First-principles data

wurtzite gallium nitride [P63mc], nitrogen–gallium divacancy (V(N)–V(Ga)), net spin 1 μB at charge +3 and 2 μB at charge +2
functional: HSE06
remark: the spin is unsure; may be a broken-symmetry spin state; such values missed their lab check
ΔE_rel at q = +3, initial geometry q = +2: 0.60 eV
Huang–Rhys factor on the q = +3 potential energy surface, starting from the q = +2 structure: 16
effective vibrational quantum ħΩ at charge +3 along the generalized coordinate Q between charge states +3 and +2: 32 meV
ΔE_rel at q = +2, initial geometry q = +3: 0.46 eV
Huang–Rhys factor on the q = +2 potential energy surface, starting from the q = +3 structure: 12
effective vibrational quantum ħΩ at charge +2 along the generalized coordinate Q between charge states +3 and +2: 30 meV